formula, symmetry, functional, formation energy [eV atom⁻¹]
MoNbSr₂O₆, "P2₁/c, no. 14", DFT (r2SCAN), -2.92